HSE06 hybrid DFT run on LiTaN2 (space group I-42d) finished: Debye temperature Θ_D from the average sound velocity = 366.4 K
DFT (PBEsol) run on Y4N2O3 (space group C2/m) finished: Debye temperature Θ_D from the average sound velocity = 457.9 K
r2SCAN meta-GGA run on Sn3PbS3Se (space group Cm) finished: Debye temperature Θ_D from the average sound velocity = 194.9 K
DFT (PBEsol) run on La2AsTe (space group R-3m) finished: Debye temperature Θ_D from the average sound velocity = 247.3 K
DFT (PBEsol) run on Sc5SbP4 (space group Immm) finished: Debye temperature Θ_D from the average sound velocity = 459.4 K
r2SCAN meta-GGA run on In4C2SSe (space group I-4) finished: Debye temperature Θ_D from the average sound velocity = 309.4 K
DFT (PBEsol) run on HfMoCN (space group Pmn21) finished: Debye temperature Θ_D from the average sound velocity = 564.0 K
DFT (PBEsol) run on RbGaPH (space group P3m1) finished: Debye temperature Θ_D from the average sound velocity = 314.3 K
DFT (PBEsol) run on MoCuZn2 (space group P4/mmm) finished: Debye temperature Θ_D from the average sound velocity = 324.1 K
r2SCAN meta-GGA run on ordered Sc0.5In0.5N (space group P4/nmm) finished: Debye temperature Θ_D from the average sound velocity = 637.8 K
PET-OMat-S (machine-learned potential) run on Ge3Sn3C2 (space group Cm) finished: Debye temperature Θ_D from the average sound velocity = 293.8 K
PET-OMAD-S (machine-learned potential) run on SnSi2 (space group C2/m) finished: Debye temperature Θ_D from the average sound velocity = 327.4 K
r2SCAN meta-GGA run on CaLuS2 (space group P4/mmm) finished: Debye temperature Θ_D from the average sound velocity = 383.2 K
GFN1-xTB (tight binding) run on Ag2SeI4 (space group I4/m) finished: Debye temperature Θ_D from the average sound velocity = 113.1 K
optB88-vdW run on Al4NP3 (space group R3m) finished: Debye temperature Θ_D from the average sound velocity = 555.8 K
DFT (PBEsol) run on CrMn2Ga (space group Fm-3m) (remark: doubtful) finished: Debye temperature Θ_D from the average sound velocity = 499.0 K